DFT results

Ru(CO)4 adsorbed on Ru/Si-terminated CsCl-type RuSi(110) precovered with 6.2 CH3 per nm², 0.97 nm² cell | optB88-vdW//rev-vdW-DF2 (remark: the same calculation in rev-vdW-DF2 missed its lab check on clean surfaces; the surface itself rearranges; an adsorbed state may be short-lived) | adsorption energy, with more negative values meaning stronger binding -2.58 eV
the reaction (CH3)2NNH2* → CH3N(CH2)NH2* + H* on Ru(0001) precovered with 1.3 cod per nm², 1.59 nm² cell, cod: 1,5-cyclooctadiene | rev-vdW-DF2 | d(C–H) at the transition state for the bond being cleaved 1.45 Å | ν‡ (magnitude of the imaginary frequency, fixed slab) 954 cm-1 | net Bader charge of the adsorbate at the transition state -0.05 e | change in forward activation energy on including zero-point energy -0.16 eV
amorphous indium gallium zinc oxide with an atomic ratio of In:Ga:Zn = 3:2:1, O atom (neighbours Ga at 1.82 Å (which has 4 O), Zn at 2.05 Å (4 O), Zn at 2.12 Å (5 O), In at 2.18 Å (5 O); 2.57 Å from the defect) at an O vacancy (charge 0; the missing O was bonded to 2 In and 1 Ga; nearest metals In at 1.7 Å, In at 1.8 Å, Ga at 2.4 Å, In at 3.0 Å and Ga at 3.4 Å) | LAK with a full core hole on r2SCAN geometries (remark: such values missed their lab check; a learned potential made the glass) | chemical shift of the O K absorption edge onset vs. the same atom with the defect absent -0.34 eV | O K-edge XANES centroid shift (same atom, with defect minus without) -0.17 eV
bare α-Al2O3(1-102), etch step *Al + *OH + HF(g) → *Al-F + H2O(g) (HF turning OH into H2O; once the site has reacted with 1 HF), 1.22 nm² cell | transition-state theory on r2SCAN+rVV10 (remark: not checked against measurements; a lower path may exist; the products lie above the transition state) | log10 of the rate constant in s⁻¹ for reaction from the adsorbed state at 25 °C -4.9 | log10 of the rate constant in s⁻¹ for reaction from the adsorbed state at 250 °C 3.0 | log10 of the rate constant in s⁻¹ for reaction from the adsorbed state at 600 °C 7.2
wurtzite GaN with Be on 16.7% of the cation sites and Si on 16.7% of the cation sites, stress-free, one quasi-random Ga32Be8Si8N48 cell, uniform polarization reversal through the layered hexagonal structure | r2SCAN+rVV10 (remark: not checked against measurements) | activation barrier for ferroelectric switching 489.7 meV per formula unit | relative energy of the reversed state (initial state = 0, dopants not redistributed) 0.9 meV per formula unit | P$_{sp}$ (half the switching charge along c) 142.4 μC/cm2
loss of one H atom from adsorbed HCOOH to the Mo(110) surface, leaving HCOO* and H*, at an oxygen precoverage of 6.2 atoms per nm², 1.12 nm² cell | harmonic transition-state theory on rev-vdW-DF2 (remark: this method missed its lab check on clean surfaces' barriers; the barrier may be too high, as the path starts above the reactants' lowest state) | lg(k$_{fwd}$/s⁻¹) at 200 °C 9.2 | lg(k$_{fwd}$/s⁻¹) at 300 °C 10.1 | lg(k$_{fwd}$/s⁻¹) at 400 °C 10.8
Ru$_2$Al$_3$ in I4/mmm, free-standing 0.87 nm thick (110) film, 4 atomic layers | PBEsol on rescaled r2SCAN geometries (remark: not checked against measurements) | energy per atom relative to the bulk crystal at 0 K 0.439 eV/atom | surface excess energy based on nominal area at 0 K 2.27 J/m²
hfac* + H$_2$O$_2$* → Hhfac* + OOH* on Cu(111), Hhfac: hexafluoroacetylacetone (enol), hfac: hexafluoroacetylacetonate | RPBE//rev-vdW-DF2 (remark: not checked against measurements) | energy change of the surface reaction, each species adsorbed on its own -0.14 eV
interstitial O near the interface of amorphous Al2O3 on amorphous SiO2, 3.4 Å into the amorphous Al2O3 from interface 1, bonded to 1 O + 1 Si at charge +1, bonded to 2 Si at charge -2 | HISS (remark: one site in one model; a metastable level in HSE06; includes a wider rearrangement of the stack; the defect moves or rebonds away from this site; not converged with the cell's size; an unsure charge correction; its depth differs with its charge; the same calculation in HSE06 missed its lab check) | ε(-1/-2) − E$_{VBM}$, a-Al$_2$O$_3$ 0.82 eV
clean Si(100)-p(2×2) buckled-dimer surface after addition of 3.4 H atoms per nm², recoil ejection of H from the surface, kick along the outward normal to the H atom, which has 1 H-Si bond to the surface and is outermost, 1.18 nm² cell at 0 K | r2SCAN molecular dynamics (remark: not checked against measurements) | outward kinetic energy of the emitted hydrogen atom far from the surface, estimated for a recoil of 3.7 eV 0.09 eV | outward kinetic energy of the emitted hydrogen atom far from the surface, estimated for a recoil of 5.2 eV 1.64 eV
amorphous InGaZnO4 with 6.9 OH per nm², Ru atom (in a molecule with no bond to the surface; bonded to 10 C) of intact adsorbed RuCp2, coverage 0.86 per nm² | HSE06 ΔSCF on r2SCAN+rVV10 geometries (remark: not checked against measurements; one small patch, and a learned potential made the glass; the surface is metastable, as it has a lower form; less sure for a transition metal in a compound) | core-level Ru 3d5/2 binding-energy shift (relative to Ru bonded to 10 C in gaseous RuCp2) -0.38 eV
gaseous Ni((CH3)3CNH)Cl | ωB97M-V//ωB97X-D3(BJ) (remark: the singlet is spin-contaminated, so the true gap may be twice this) | singlet energy relative to the triplet 45.5 kJ mol⁻¹
cobalt monoaluminide in Pm$\bar{3}$m, in compression along [110], other stresses relaxed | r2SCAN (remark: run without spin, though a magnetic state lies lower at the highest stress) | stiffness of the softest long-wavelength acoustic mode at 10% compressive strain 30.0 GPa
interstitial Y impurity in hydrogenated silicon carbonitride dielectric (amorphous SiCN:H, [H] = 21 at.%), charge +1, mean over cells | PBEsol on r2SCAN geometries (remark: not checked against measurements; the glass is a bond-switching model; the guest binds to a flaw of the glass in some cells; the glass settles at the lowest site, which raises the barrier; a lower path may be missing) | barrier for 10 Å migration out of its deepest site 3.72 eV
O vacancy with 2 N in place of 2 O beside it near the interface of Al2O3 on Si(001), 0.2 Å into the amorphous Al2O3 from interface 1, the upper (001) face of Si against Al2O3 | HSE06 (remark: one site in one model; includes a wider rearrangement of the stack; its rebonding leaves an atom further out short of a bond; this method missed its lab check) | trap energy E$_T$ − E$_V$ for the +1/-2 transition, referenced to the Si valence band 0.31 eV
gas-phase dissociative electron attachment e⁻ + Pt(NH2)(acac) → Pt(acac) + NH2⁻, acac: acetylacetonato | B2GP-PLYP-D3(BJ)//ωB97X-D3(BJ) (remark: not checked against measurements) | 0 K thermochemical threshold energy 3.02 eV
antiparallel bilayer of CdI2-type ZnBr2 on ZrSe2 midway between AbC AcB and AbC BaC stacking, sites lettered from the bottom, anions in capitals, strained to a common lattice | HSE06-D3(BJ) on r2SCAN+rVV10 geometries (remark: not checked against measurements; sensitive to the layer spacing, which this method didn't relax) | stacking energy ΔE$_{stack}$ relative to the AbC AcB registry 23.63 meV per unit cell
capacitor at V = 0 (film: wurtzite ZnO (0001), both electrodes: ZrN (111) with Zr termination), 8 cation planes thick, rock-salt ZrN strained to fit the film, single domain | RPBE on r2SCAN+rVV10 geometries (remark: not checked against measurements; an interface reacted; sensitive to the k-mesh; a band edge is near the Fermi level in r2SCAN+rVV10, so carriers may spill into the film) | electric field across the film thickness (negative when opposing the polarisation) -0.2 MV/cm
clean Si$_{0.5}$Ge$_{0.5}$(100)-p(2×2) with buckled dimers, surface Ge atom (bonded to 3 Si, and to Ga of the adsorbate; 0.3 Å below the adsorbate-free surface's top heavy atom) beside reacted GaEt3 (split into C4H10Ga (on Ge) and C2H5 (on Si)), coverage 0.82 per nm² | PBEsol ΔSCF on r2SCAN+rVV10 geometries (remark: its lab check passed, but had no case like this; one random arrangement of the alloy; a 3p hole stands in for the 3d one; other products may be lower) | E$_B$(Ge 3d5/2) (adsorbate-free surface E$_{vac}$ = 0, calibrated to one experimental line) 33.82 eV | Ge 3d5/2 core-level shift with respect to the substrate line -0.11 eV
titanium disilicide in Cmcm, P trapped at a vacancy of Ti, P next to 8 Si, including the vacancy's formation, P taken from P2 gas, removed Ti referred to the pure element | PBEsol on rescaled r2SCAN geometries (remark: not checked against measurements) | solution energy without ZPE correction 3.10 eV | solution energy including r2SCAN zero-point energy 3.12 eV
beta-trisilicon tetranitride, boron–vacancy complex (B$_\text{Si}$–V$_\text{N}$), on the N site with 3 Si neighbours at a mean 1.73 Å, net spin 0 μB at charge +2 and 1 μB at charge +1 | HISS (remark: one charge is never the lowest (negative U)) | configuration-coordinate difference ΔQ between the q = +2 and q = +1 equilibrium geometries 3.94 amu^½ Å | max. atomic displacement, +2/+1 0.50 Å
bare W(110), C atom (bonded to 3 H and C; one of 2 alike) of intact adsorbed SiMe3(NEt2), coverage 0.88 per nm² | r2SCAN ΔSCF on r2SCAN+rVV10 geometries (remark: not checked against measurements) | initial-state part of the C 1s shift (relative to C bonded to 3 H and C in gaseous SiMe3(NEt2), after adding the adsorbate-free surface's work function) 1.96 eV
adsorbed CH$_2$C(N)NC on Al/Ru-terminated RuAl(110) | rev-vdW-DF2 | d(C_ads–Ru_surf), shortest 1.86 Å | d(C_ads–Al_surf), shortest 2.51 Å | d(N_ads–Al_surf), shortest 1.86 Å | d(N_ads–Ru_surf), shortest 2.06 Å | maximum C–N bond distance in the adsorbate 1.42 Å | d_C–C of the adsorbed species 1.42 Å
aluminium nitride in P6$_3$mc, cleavage through a sheet of C on Al sites in the (10-10) plane, wurtzite structure, 1.62 C per nm² or 1 per 4 primitive cells of the plane, neutral cell, cut between atomic planes 1.79 Å apart, with Al and N outermost on both sides | r2SCAN | energy per unit area to pull the two half-crystals rigidly apart by 2.2 Å 5.225 J/m² | energy per unit area to pull the two halves far apart without relaxation 5.595 J/m²